## Mg3CdSb4 [P21], temperature: 300, bands: hse06, carriers: electrons, doping: 19
AMSET without the carriers' screening of phonons (r2SCAN's bands fitted to HSE06's, with spin-orbit coupling) results
AMSET thermopower at n = 10¹⁹ cm⁻³ and T = 300 K: -280 μV K⁻¹
maximum n-type power factor at room temperature (AMSET): 36.3 μW/(cm K²)
(S²σ)_max along the best-performing axis (n-type, T = 300 K, AMSET): 46.7 μW/(cm K²)
AMSET n-type PF_best/PF_worst at room temperature and the optimal doping for the best axis: 2.0
peak dimensionless figure of merit for electron carriers at room temperature with an assumed phonon thermal conductivity κ_ph: 0.62

## SbAs [Pnma], temperature: 300, bands: hse06, carriers: electrons, doping: 19
AMSET without the carriers' screening of phonons (r2SCAN's bands fitted to HSE06's, with spin-orbit coupling) results
AMSET thermopower at n = 10¹⁹ cm⁻³ and T = 300 K: -201 μV K⁻¹

## Sn₂SbTe₂ [R3m, No. 160], temperature: 300, bands: hse06, carriers: electrons, doping: 19
AMSET without the carriers' screening of phonons (r2SCAN's bands fitted to HSE06's, with spin-orbit coupling) results
AMSET thermopower at n = 10¹⁹ cm⁻³ and T = 300 K: -156 μV K⁻¹
maximum n-type power factor at room temperature (AMSET): 33.7 μW/(cm K²)
(S²σ)_max along the best-performing axis (n-type, T = 300 K, AMSET): 47.9 μW/(cm K²)
AMSET n-type PF_best/PF_worst at room temperature and the optimal doping for the best axis: 2.1
peak dimensionless figure of merit for electron carriers at room temperature with an assumed phonon thermal conductivity κ_ph: 0.55

## Li₃Zr₄Ni₄In₃Pb [R3m, No. 160], temperature: 300, bands: hse06, carriers: electrons, doping: 19
AMSET without the carriers' screening of phonons (r2SCAN's bands fitted to HSE06's, with spin-orbit coupling) results
AMSET thermopower at n = 10¹⁹ cm⁻³ and T = 300 K: -385 μV K⁻¹
maximum n-type power factor at room temperature (AMSET): 43.4 μW/(cm K²)
(S²σ)_max along the best-performing axis (n-type, T = 300 K, AMSET): 55.2 μW/(cm K²)
AMSET n-type PF_best/PF_worst at room temperature and the optimal doping for the best axis: 2.9
peak dimensionless figure of merit for electron carriers at room temperature with an assumed phonon thermal conductivity κ_ph: 0.83

## Sr2AuSb [Fm-3m], temperature: 300, bands: hse06, carriers: electrons, doping: 19
AMSET without the carriers' screening of phonons (r2SCAN's bands fitted to HSE06's, with spin-orbit coupling) results
AMSET thermopower at n = 10¹⁹ cm⁻³ and T = 300 K: -254 μV K⁻¹
maximum n-type power factor at room temperature (AMSET): 61.8 μW/(cm K²)
(S²σ)_max along the best-performing axis (n-type, T = 300 K, AMSET): 61.8 μW/(cm K²)
AMSET n-type PF_best/PF_worst at room temperature and the optimal doping for the best axis: 1.0
peak dimensionless figure of merit for electron carriers at room temperature with an assumed phonon thermal conductivity κ_ph: 0.68

## KTl₃Te₂SeS [P2₁, No. 4], temperature: 300, bands: hse06, carriers: electrons, doping: 19
AMSET without the carriers' screening of phonons (r2SCAN's bands fitted to HSE06's, without spin-orbit coupling) results
AMSET thermopower at n = 10¹⁹ cm⁻³ and T = 300 K: -278 μV K⁻¹
maximum n-type power factor at room temperature (AMSET): 11.8 μW/(cm K²)
(S²σ)_max along the best-performing axis (n-type, T = 300 K, AMSET): 22.0 μW/(cm K²)
AMSET n-type PF_best/PF_worst at room temperature and the optimal doping for the best axis: 3.5
peak dimensionless figure of merit for electron carriers at room temperature with an assumed phonon thermal conductivity κ_ph: 0.27

## CaPo [Fm-3m], temperature: 300, bands: hse06, carriers: electrons, doping: 19
AMSET without the carriers' screening of phonons (r2SCAN's bands fitted to HSE06's, with spin-orbit coupling) results
AMSET thermopower at n = 10¹⁹ cm⁻³ and T = 300 K: -268 μV K⁻¹
maximum n-type power factor at room temperature (AMSET): 8.4 μW/(cm K²)
(S²σ)_max along the best-performing axis (n-type, T = 300 K, AMSET): 8.4 μW/(cm K²)
AMSET n-type PF_best/PF_worst at room temperature and the optimal doping for the best axis: 1.0
peak dimensionless figure of merit for electron carriers at room temperature with an assumed phonon thermal conductivity κ_ph: 0.21

## Zn₄SiO₆ [I-42d, No. 122], temperature: 300, bands: hse06, carriers: electrons, doping: 19
AMSET (r2SCAN's bands fitted to HSE06's, without spin-orbit coupling) results
AMSET thermopower at n = 10¹⁹ cm⁻³ and T = 300 K: -153 μV K⁻¹
maximum n-type power factor at room temperature (AMSET): 3.4 μW/(cm K²)
(S²σ)_max along the best-performing axis (n-type, T = 300 K, AMSET): 3.4 μW/(cm K²)
AMSET n-type PF_best/PF_worst at room temperature and the optimal doping for the best axis: 1.0
peak dimensionless figure of merit for electron carriers at room temperature with an assumed phonon thermal conductivity κ_ph: 0.09

## BaSnGeSbAs [P4₂, No. 77], temperature: 300, bands: hse06, carriers: electrons, doping: 19
AMSET without the carriers' screening of phonons (r2SCAN's bands fitted to HSE06's, with spin-orbit coupling) results
AMSET thermopower at n = 10¹⁹ cm⁻³ and T = 300 K: -269 μV K⁻¹
maximum n-type power factor at room temperature (AMSET): 16.8 μW/(cm K²)
(S²σ)_max along the best-performing axis (n-type, T = 300 K, AMSET): 23.3 μW/(cm K²)
AMSET n-type PF_best/PF_worst at room temperature and the optimal doping for the best axis: 6.7
peak dimensionless figure of merit for electron carriers at room temperature with an assumed phonon thermal conductivity κ_ph: 0.36

## alpha′-Ga₂S₃ [Cc, No. 9], temperature: 300, bands: hse06, carriers: electrons, doping: 19
AMSET (r2SCAN's bands fitted to HSE06's, with spin-orbit coupling) results
AMSET thermopower at n = 10¹⁹ cm⁻³ and T = 300 K: -153 μV K⁻¹
maximum n-type power factor at room temperature (AMSET): 4.7 μW/(cm K²)
(S²σ)_max along the best-performing axis (n-type, T = 300 K, AMSET): 6.0 μW/(cm K²)
AMSET n-type PF_best/PF_worst at room temperature and the optimal doping for the best axis: 1.5
peak dimensionless figure of merit for electron carriers at room temperature with an assumed phonon thermal conductivity κ_ph: 0.12

## In₂S₃ (indium sulfide) [P3₁12, No. 151], temperature: 300, bands: hse06, carriers: electrons, doping: 19
AMSET without the carriers' screening of phonons (r2SCAN's bands fitted to HSE06's, with spin-orbit coupling) results
AMSET thermopower at n = 10¹⁹ cm⁻³ and T = 300 K: -265 μV K⁻¹
maximum n-type power factor at room temperature (AMSET): 3.2 μW/(cm K²)
(S²σ)_max along the best-performing axis (n-type, T = 300 K, AMSET): 3.3 μW/(cm K²)
AMSET n-type PF_best/PF_worst at room temperature and the optimal doping for the best axis: 1.1
peak dimensionless figure of merit for electron carriers at room temperature with an assumed phonon thermal conductivity κ_ph: 0.09

## Ba2ZnTeO6 [Fm-3m], temperature: 300, bands: hse06, carriers: electrons, doping: 19
AMSET (r2SCAN's bands fitted to HSE06's, with spin-orbit coupling) results
AMSET thermopower at n = 10¹⁹ cm⁻³ and T = 300 K: -113 μV K⁻¹
maximum n-type power factor at room temperature (AMSET): 3.1 μW/(cm K²)
(S²σ)_max along the best-performing axis (n-type, T = 300 K, AMSET): 3.1 μW/(cm K²)
AMSET n-type PF_best/PF_worst at room temperature and the optimal doping for the best axis: 1.0
peak dimensionless figure of merit for electron carriers at room temperature with an assumed phonon thermal conductivity κ_ph: 0.08

## Zn₂AuInTe₄ (zinc gold indium telluride) [Pc, No. 7], temperature: 300, bands: hse06, carriers: electrons, doping: 19
AMSET without the carriers' screening of phonons (r2SCAN's bands fitted to HSE06's, with spin-orbit coupling) results
AMSET thermopower at n = 10¹⁹ cm⁻³ and T = 300 K: -70 μV K⁻¹
maximum n-type power factor at room temperature (AMSET): 5.0 μW/(cm K²)
(S²σ)_max along the best-performing axis (n-type, T = 300 K, AMSET): 5.7 μW/(cm K²)
AMSET n-type PF_best/PF_worst at room temperature and the optimal doping for the best axis: 1.3
peak dimensionless figure of merit for electron carriers at room temperature with an assumed phonon thermal conductivity κ_ph: 0.13

## Cu₉Sc₅Se₁₂ (copper scandium selenide) [P31m, No. 157], temperature: 300, bands: hse06, carriers: electrons, doping: 19
AMSET without the carriers' screening of phonons (r2SCAN's bands fitted to HSE06's, with spin-orbit coupling) results
AMSET thermopower at n = 10¹⁹ cm⁻³ and T = 300 K: -377 μV K⁻¹
maximum n-type power factor at room temperature (AMSET): 12.3 μW/(cm K²)
(S²σ)_max along the best-performing axis (n-type, T = 300 K, AMSET): 18.2 μW/(cm K²)
AMSET n-type PF_best/PF_worst at room temperature and the optimal doping for the best axis: 21.8
peak dimensionless figure of merit for electron carriers at room temperature with an assumed phonon thermal conductivity κ_ph: 0.30

## sapphire (Al₂O₃), temperature: 300, bands: hse06, carriers: electrons, doping: 19
AMSET (r2SCAN's bands fitted to HSE06's, with spin-orbit coupling) results
AMSET thermopower at n = 10¹⁹ cm⁻³ and T = 300 K: -163 μV K⁻¹
maximum n-type power factor at room temperature (AMSET): 6.1 μW/(cm K²)
(S²σ)_max along the best-performing axis (n-type, T = 300 K, AMSET): 6.2 μW/(cm K²)
AMSET n-type PF_best/PF_worst at room temperature and the optimal doping for the best axis: 1.1
peak dimensionless figure of merit for electron carriers at room temperature with an assumed phonon thermal conductivity κ_ph: 0.18

## AgZnAuSiTe4 [I-4], temperature: 300, bands: hse06, carriers: electrons, doping: 19
AMSET without the carriers' screening of phonons (r2SCAN's bands fitted to HSE06's, with spin-orbit coupling) results
AMSET thermopower at n = 10¹⁹ cm⁻³ and T = 300 K: -125 μV K⁻¹
maximum n-type power factor at room temperature (AMSET): 10.3 μW/(cm K²)
(S²σ)_max along the best-performing axis (n-type, T = 300 K, AMSET): 11.6 μW/(cm K²)
AMSET n-type PF_best/PF_worst at room temperature and the optimal doping for the best axis: 1.5
peak dimensionless figure of merit for electron carriers at room temperature with an assumed phonon thermal conductivity κ_ph: 0.18